First-principles data

r²SCAN gives H_i in a-InGaZnO4 (quench rate 270 K/ps) (mean over O sites bonded to 3 In) (remark: a learned potential made the glass; not checked against measurements) an energy relative to the average O site, charge +1 of -0.19 eV.